Crystal, Symmetry, Theory, Result
cesium barium zinc fluoride Cs2BaZn3F12, "R-3m, rhombohedral", r2SCAN, magnetization 0.079 T; DOS spin polarization at E_F -100 %
RbNp(SO4)2, "P2_1/c, monoclinic", r2SCAN+U, magnetization 0.27 T
CaCoNi intermetallic, "Imma, orthorhombic", r2SCAN, magnetization 0.43 T; DOS spin polarization at E_F -46 %
ScTi3Fe8 intermetallic, "R3m, rhombohedral", r2SCAN, magnetization 0.96 T; DOS spin polarization at E_F -14 %
VFe4Co, P4/mmm, r2SCAN, magnetization 1.71 T; DOS spin polarization at E_F -22 %
zinc nickel iron oxide Zn3Ni5Fe16O32, "P1, triclinic", r2SCAN+U, magnetization 0.79 T
BaSr intermetallic, "P-6m2, hexagonal", r2SCAN, magnetization 0.004 T
Sc2Ni7 intermetallic, "P6_3/mmc, hexagonal", r2SCAN, magnetization 0.18 T; DOS spin polarization at E_F -40 %
titanium gallium carbide Ti6Ga2C, "Fm-3m, cubic", r2SCAN, magnetization 0.26 T; DOS spin polarization at E_F -10 %
Ba3EuRu2O9, P63/mmc, r2SCAN, magnetization 0.13 T; DOS spin polarization at E_F -2 %
NiRh5Ir6 intermetallic, "Immm, orthorhombic", r2SCAN, magnetization 0.12 T; DOS spin polarization at E_F 8 %
cesium rubidium molybdenum fluoride CsRb2Mo3F12, "R-3m, rhombohedral", r2SCAN+U, magnetization 0.31 T
cesium calcium chromium chloride CsCaCrCl6, "P312, trigonal", r2SCAN+U+rVV10, magnetization 0.12 T
Y2ScCu, P4mm, r2SCAN, magnetization 0.18 T; DOS spin polarization at E_F -19 %
lithium silver copper fluoride Li3Ag3CuF8, "C2/m, monoclinic", r2SCAN+U, magnetization 0.066 T
niobium cobalt boride Nb3Co5B2, "P4/mbm, tetragonal", r2SCAN, magnetization 0.60 T; DOS spin polarization at E_F 78 %
Ba6GeO2, C2/m, r2SCAN+rVV10, magnetization 0.001 T; DOS spin polarization at E_F 69 %
TiV2W intermetallic, "Fm-3m, cubic", r2SCAN, magnetization 0.54 T; DOS spin polarization at E_F -42 %
potassium scandium plutonium oxide K4ScPu3O8, "R-3m, rhombohedral", r2SCAN, magnetization 0.67 T
cobalt molybdenum silicide Co2MoSi, "P4/mmm, tetragonal", r2SCAN, magnetization 0.29 T; DOS spin polarization at E_F 43 %
Fe2CoPt3 intermetallic, "Cmmm, orthorhombic", r2SCAN, magnetization 1.35 T; DOS spin polarization at E_F -59 %
Zr6CrBi2 intermetallic, "P-62m, hexagonal", r2SCAN, magnetization 0.16 T; DOS spin polarization at E_F 21 %
Fe4Pd3Pt, Pmma, r2SCAN, magnetization 1.48 T; DOS spin polarization at E_F -61 %
silver chromium fluoride Ag7CrF12, "R-3, rhombohedral", r2SCAN+U, magnetization 0.040 T; DOS spin polarization at E_F 100 %
C10H10Br2Cl4CuN2, "C2/c, monoclinic", r2SCAN+rVV10, magnetization 0.029 T
Nb6VPt intermetallic, "Pm-3, cubic", r2SCAN, magnetization 0.14 T; DOS spin polarization at E_F -7 %
potassium copper magnesium fluoride K2Cu3MgF12, "R-3m, rhombohedral", r2SCAN, magnetization 0.069 T; DOS spin polarization at E_F 49 %
Mn2OF3, Pnma, r2SCAN+U, magnetization 1.43 T
sodium scandium uranium sulfide Na4Sc3US8, "R-3m, rhombohedral", r2SCAN, magnetization 0.10 T; DOS spin polarization at E_F 92 %
Eu(TeO3)I, "P2_1/c, monoclinic", r2SCAN+rVV10, magnetization 0.58 T
MoCo10B3, Fm-3m, r2SCAN, magnetization 0.91 T; DOS spin polarization at E_F -52 %
francium tungsten oxide FrW2O6, "I4_1/amd, tetragonal", r2SCAN+U, magnetization 0.084 T; DOS spin polarization at E_F 100 %